{"compound": "Ga2Hf5N3", "space_group": "R-3m", "method": "DFT-r2SCAN", "volume-normalized absorption cross section of a small nanosphere in water (400–700 nm) [μm²/μm³]": 14, "volume-normalized absorption cross section of a small nanosphere in water (700–1350 nm) [μm²/μm³]": 4.9}
{"compound": "SrAg6Zn2", "space_group": "P4/mmm", "method": "DFT-r2SCAN", "volume-normalized absorption cross section of a small nanosphere in water (400–700 nm) [μm²/μm³]": 29, "volume-normalized absorption cross section of a small nanosphere in water (700–1350 nm) [μm²/μm³]": 2.1}
{"compound": "Nb14MoGa", "space_group": "P4/mmm", "method": "DFT-r2SCAN", "volume-normalized absorption cross section of a small nanosphere in water (400–700 nm) [μm²/μm³]": 13, "volume-normalized absorption cross section of a small nanosphere in water (700–1350 nm) [μm²/μm³]": 3.2}
{"compound": "Pd3Cu2Zn", "space_group": "P-3m1", "method": "DFT-r2SCAN", "volume-normalized absorption cross section of a small nanosphere in water (400–700 nm) [μm²/μm³]": 20, "volume-normalized absorption cross section of a small nanosphere in water (700–1350 nm) [μm²/μm³]": 4.8}
{"compound": "La5AsSe4", "space_group": "I4/mmm", "method": "r2SCAN+rVV10", "volume-normalized absorption cross section of a small nanosphere in water (400–700 nm) [μm²/μm³]": 20, "volume-normalized absorption cross section of a small nanosphere in water (700–1350 nm) [μm²/μm³]": 26}
{"compound": "HfFe3Ge2", "space_group": "P63/mmc", "method": "DFT-r2SCAN", "volume-normalized absorption cross section of a small nanosphere in water (400–700 nm) [μm²/μm³]": 17, "volume-normalized absorption cross section of a small nanosphere in water (700–1350 nm) [μm²/μm³]": 5.0}
{"compound": "Sn3SeS2", "space_group": "P-3m1", "method": "r2SCAN+rVV10", "volume-normalized absorption cross section of a small nanosphere in water (400–700 nm) [μm²/μm³]": 8.0, "volume-normalized absorption cross section of a small nanosphere in water (700–1350 nm) [μm²/μm³]": 2.4}
{"compound": "ZrAl", "space_group": "Pbcm", "method": "DFT-r2SCAN", "volume-normalized absorption cross section of a small nanosphere in water (400–700 nm) [μm²/μm³]": 16, "volume-normalized absorption cross section of a small nanosphere in water (700–1350 nm) [μm²/μm³]": 4.7}